{"formula": "Re solute at the Σ11 (113)/[1-10] symmetrical tilt grain boundary of bcc Mo", "case": "substituting for Mo 3.7 Å from the boundary plane, one solute atom per 0.99 nm²", "xc": "r2SCAN", "remark": "this method missed its lab check", "segregation energy from a substitutional site in bulk Mo (negative if bound) [eV]": -0.12}